DFT results

DFT (PBEsol) run on Al1 Au1 Ta2 (space group P4mm, #99), (110) face, 6.0 Å film finished: electron work function = 4.62 eV
DFT (r2SCAN) run on Ga1 Hf5 (space group Cmmm, #65), (010) face, 19.6 Å film finished: electron work function = 4.15 eV
r2SCAN+D3(BJ) run on Mo1 Nb1 S3 Se1 (space group Pm, #6), freestanding sheet, 2 layers (remark: doubtful) finished: electron work function = 6.00 eV
DFT (PBEsol) run on Al3 Zn2 (space group P-3m1, #164), (11-20) face, 9.8 Å film finished: electron work function = 4.23 eV
DFT (PBEsol) run on Y3Co2, (0001) film, about 12 Å thick finished: electron work function = 2.58 eV
DFT (PBEsol) run on Ca1 La2 Pt2 (space group P4/mbm, #127), (100) face, 11.9 Å film finished: electron work function = 2.84 eV
DFT (r2SCAN) run on As1 Bi2 Se1 (space group R-3m, #166), (11-20) face, 10.2 Å film (remark: doubtful) finished: electron work function = 4.20 eV
r2SCAN+SOC run on Ta2MoPd (space group P4/mmm), (110) surface, 4.6 Å film finished: electron work function = 4.38 eV
rMS-RPBEl run on Au2 Ge2 Sc1 Y1 (space group P3m1, #156), (11-20) face, 8.7 Å film finished: electron work function = 3.78 eV
hybrid DFT (HSE06) run on K1 Tl1, (11-20) slab, about 11 Å thick finished: electron work function = 2.52 eV
mBEEF run on Pt2 Ta1 (space group Pnma, #62), (001) face, 8.5 Å film finished: electron work function = 4.29 eV
DFT (LDA) run on Mo1 Ta1 W1 (space group I4mm, #107), (100) face, 12.7 Å film finished: electron work function = 3.91 eV
HSEsol run on Mg1 Ni1 Sc1 (space group Cmcm, #63), (001) face, 9.4 Å film finished: electron work function = 3.47 eV
DFT (r2SCAN) run on C1 Hf2 N2 Nb1 (space group I4mm, #107), (110) face, 9.0 Å film finished: electron work function = 2.68 eV
v2-sregTM run on Au1 Ga2 Ir1 La1 (space group P4/nmm, #129), (100) face, 8.6 Å film finished: electron work function = 3.69 eV
DFT (PBEsol) run on MnCo4Ga5 (space group P4/mmm), (110) surface, 7.9 Å film finished: electron work function = 4.88 eV
hybrid DFT (HSE06) run on As2 Hf1 Ni1, (001) slab, about 13 Å thick (on the ordered crystal's own axes), with Sb for the outermost As finished: electron work function = 4.54 eV
HSEsol run on Cu2Zn3 (space group Fdd2), (100) surface, 8.7 Å film finished: electron work function = 4.64 eV
hybrid DFT (HSE06) run on B4 Fe1 Hf1 (space group Cmmm, #65), (010) face, 9.0 Å film finished: electron work function = 4.83 eV
DFT (LDA) run on Al1 Mg1 Y1 (space group P-62m, #189), (10-10) face, 6.3 Å film finished: electron work function = 3.19 eV
DFT (r2SCAN) run on Cu1 Ti5 (space group Cmmm, #65), (100) face, 8.0 Å film finished: electron work function = 3.86 eV
optB88-vdW run on Ge4 Ir2 La1 Sr1 (space group Amm2, #38), (010) face, 4.4 Å film finished: electron work function = 2.73 eV
mBEEF run on Ba1 In6 Ir4, (001) slab, about 10 Å thick (on the ordered crystal's own axes), with Ga for the outermost In finished: electron work function = 4.05 eV
DFT (r2SCAN) run on Cr1 Nb1 Ru1 Ta1, (110) slab, about 11 Å thick, with Mn for the outermost Cr finished: electron work function = 4.59 eV
BEEF-vdW run on In1 Zn1 Zr4 (space group C2/m, #12), (110) face, 14.5 Å film finished: electron work function = 3.90 eV
HSEsol run on Mg2 Ni2 Sc3, (110) slab, about 11 Å thick (on the ordered crystal's own axes), with Li for the outermost Mg (remark: doubtful) finished: electron work function = 3.38 eV
BEEF-vdW run on Hf1 N5 Zr5 (space group C2/m, #12), (100) face, 4.8 Å film finished: electron work function = 3.25 eV
DFT (r2SCAN) run on Ag8 Au2 Zn1 (space group C2/m, #12), (001) face, 12.3 Å film finished: electron work function = 4.28 eV
hybrid DFT (HSE06) run on Zn3In, (001) film, about 8 Å thick, with Cd for the outermost In finished: electron work function = 4.20 eV
hybrid DFT (HSE06) run on Ge3 Mo1 Pt2 (space group Pmc21, #26), (010) face, 9.3 Å film finished: electron work function = 4.22 eV
optB86b-vdW run on MgRuO4 (space group P2/c), (001) surface, 10.1 Å film finished: electron work function = 5.88 eV
vdW-DF3-opt1 run on Heusler ScPt2In, (110) face, 11.5 Å film finished: electron work function = 4.36 eV